First-principles data

According to r2SCAN+rVV10, the band of the O-H stretch of weakly hydrogen-bonded OH bonded to Si (one mode per cell) at the reacting site after the step O-HfCl3* + glycol → O-HfCl2(OCH2CH2OH)* + HCl (earlier: HfCl4 binds at O-H and loses Cl as HCl) on α-cristobalite SiO2(101) with 4.9 single silanols per nm² (1.6 nm² cell) (remark: not checked against measurements; the product may have lower forms) has an I_IR per cell (E ⊥ surface) of 11 km/mol.
According to GGA-PBEsol, the band of the Si-H stretch of SiH bonded to three Si (2 modes per cell) beside the reacting site before the step SiH3CH3(g) → SiH3* + CH3* (at two bonded surface atoms (bare Si and bare Si)) on Si(110) slab with H atoms on the remaining surface sites (1.3 nm² per periodic cell) (remark: not checked against measurements; rough, from few k-points) has an infrared band strength per cell, summed over the two in-plane axes of 120 km/mol.